First-principles data

Pb5GeO8 (P-1, #2), (001)-plane biaxial strain: +1%
functional: r2SCAN+rVV10
distance from Pb to its farthest first-shell neighbor: 2.503 Å
strain along the (001) plane normal: -1.098 %

MnPb4 (Fmmm, #69), (001)-plane biaxial strain: -1%
functional: DFT-r2SCAN
remark: not the ground state
distance from Pb to its farthest first-shell neighbor: 3.462 Å
strain along the (001) plane normal: 0.447 %